Calculated properties

PtCrPaO6 (space group P-31c, no. 163)
functional: r2SCAN
absolute local spin moment on Cr including SOC: 2.41 Bohr magnetons

La3Rh7P4 (space group C2/m)
functional: r2SCAN
interband ε_2 at 3 eV: 15
interband ε_2 at 5 eV: 8.6